Calculations on BiRb$_{2}$CsF$_{6}$ (space group #146) with CAM-B3LYP (remark: without LO-TO splitting) yield a highest zone-center phonon of 435 cm⁻¹.
With PBEsol, we obtain for TiCu$_{4}$Te$_{4}$ (space group #121) (remark: without LO-TO splitting) a highest zone-center phonon of 282 cm⁻¹.
Calculations on In$_{5}$NP$_{2}$As$_{2}$ (space group #160) with GFN1-xTB (tight binding) (remark: without LO-TO splitting) yield a highest zone-center phonon of 442 cm⁻¹.
Calculations on AlZn$_{4}$Sc (space group #216) with SevenNet-0 (machine-learned potential) (remark: without LO-TO splitting) yield a highest zone-center phonon of 301 cm⁻¹.
Calculations on MgGeAs2 (space group I-42d) (at 1.5 GPa) with PBEsol+D3(BJ) (remark: without LO-TO splitting) yield a highest zone-center phonon of 323 cm⁻¹.
With HISS, we obtain for Si$_{5}$C$_{3}$Ge$_{2}$ (space group #119) (remark: without LO-TO splitting) a highest zone-center phonon of 772 cm⁻¹.
With r2SCAN, we obtain for Be$_{2}$CdS$_{2}$Se (space group #21) (remark: without LO-TO splitting) a highest zone-center phonon of 585 cm⁻¹.
Calculations on HfLi$_{2}$K$_{2}$Se$_{4}$ (space group #12) with SOGGA (remark: without LO-TO splitting) yield a highest zone-center phonon of 435 cm⁻¹.
With HSE06, we obtain for Rh$_{3}$Ca$_{2}$As (space group #166) ((0001) biaxial strain, ε$_{∥}$ = +1%, ε$_{⊥}$ = 0) (remark: without LO-TO splitting) a highest zone-center phonon of 254 cm⁻¹.
Calculations on Rb$_{2}$AsAgCl$_{6}$ (space group #225) with CHGNet 0.3.0 (machine-learned potential) (remark: without LO-TO splitting) yield a highest zone-center phonon of 274 cm⁻¹.
With Stillinger-Weber (force field), we obtain for Hg$_{3}$CdTe$_{4}$ (space group #38) (shear strain of +5.4% between the [001] and [100] directions) (remark: without LO-TO splitting) a highest zone-center phonon of 192 cm⁻¹.
With PBEsol, we obtain for Sc2SbO2 (space group I4/mmm) (remark: without LO-TO splitting) a highest zone-center phonon of 599 cm⁻¹.